First-principles data

* intermediate in the gas-phase exchange of ligands between TaH2F3 and BH3 to give TaH3F2 and BH2F, singlet state, after bond formation but before bond cleavage: ωB97X-D3(BJ) B–F distance (bond formed in the reaction) 1.45 Å, MBO(B–F) for the bond formed during the reaction 0.80